Simulation summary

When Ge2HfSi3N8 (space group Pm) is calculated with LAK (remark: doubtful: it includes the strain energy of another functional's geometry), the ΔH_mix relative to GeSi2N4 (P21/m) and GeHf2N4 (P21/m) is 95.43 meV/atom.